CdAl4P4Se [I-4] | DFT-HSE06 | calculated smallest direct gap: 2.82 eV | bandgap calculated with spin–orbit coupling (SOC): 2.54 eV
Li2Cr2O7 [C2/c] | DFT-HSE06 | calculated smallest direct gap: 3.90 eV
Al2GeTe [I-42d, tetragonal] | DFT-HSE06 | calculated smallest direct gap: 1.63 eV | bandgap calculated with spin–orbit coupling (SOC): 1.46 eV
ordered Sr0.5Ca0.5P [P-62m, hexagonal] | DFT-HSE06 | calculated smallest direct gap: 1.82 eV
YPO4·2H2O [C2/c, monoclinic] | HSE06+D3 | calculated smallest direct gap: 7.92 eV | crystallographic density Dx: 3.23 g/cm³ | formation energy ΔEcp relative to the most competing phases: 25 meV/atom; vs expt.: density = 3.05 g/cm³ (weinschenkite, gypsum type, calculated from X-ray cell, pure artificial material)
PbRb2S2 [P2_1/c, monoclinic] | r2SCANh | calculated smallest direct gap: 2.43 eV | bandgap calculated with spin–orbit coupling (SOC): 2.25 eV | crystallographic density Dx: 4.09 g/cm³ | formation energy ΔEcp relative to the most competing phases: 5 meV/atom
CuAlTeS [Cc] | DFT-HSE06 | calculated smallest direct gap: 2.49 eV
Hg2Cd2ZnTe5 [I-4m2] | DFT-HSE06 | calculated smallest direct gap: 0.88 eV
NbMg2N3 [C2/c, monoclinic] | DFT-HSE06 | calculated smallest direct gap: 2.52 eV
Ba9Y2Si6O24 [R-3] | DFT-HSE06 | calculated smallest direct gap: 6.47 eV
downeyite (SeO2) | DFT-HSE06 | calculated smallest direct gap: 5.34 eV
Ba4Y2Fe2O11 [Pmc21] | DFT-HSE06 | calculated smallest direct gap: 2.32 eV
YBO3 [R-3c, rhombohedral] | DFT-r2SCAN | calculated smallest direct gap: 5.80 eV
CoTmO3 [Pnma, orthorhombic] | r2SCAN+U (remark: 4f levels left out) | calculated smallest direct gap: 2.04 eV
Ag2CaS2 [P-3m1, trigonal] | DFT-HSE06 | calculated smallest direct gap: 1.86 eV
HgAg2SiSe4 [I-4, tetragonal] | DFT-HSE06 | calculated smallest direct gap: 1.40 eV | crystallographic density Dx: 6.05 g/cm³ | formation energy ΔEcp relative to the most competing phases: -5 meV/atom
Mn2CaO4 marokite | r2SCAN+U | calculated smallest direct gap: 2.26 eV
AlNaK2O3 [C2/m, monoclinic] | DFT-HSE06 | calculated smallest direct gap: 4.60 eV
hexagonal LiZnSb [P63mc] | DFT-HSE06 | calculated smallest direct gap: 1.06 eV
PtLaSb [F-43m, cubic] | DFT-HSE06 | calculated smallest direct gap: 0.78 eV
Nb2Ca2O7 [Cmcm, orthorhombic] | DFT-r2SCAN | calculated smallest direct gap: 2.75 eV
WHfLi2O6 [R3, rhombohedral] | DFT-HSE06 | calculated smallest direct gap: 4.75 eV
Sr5B3O9Br [C222_1, orthorhombic] | DFT-HSE06 | calculated smallest direct gap: 5.74 eV
FeN [F-43m, cubic] | DFT-r2SCAN | calculated smallest direct gap: 0.84 eV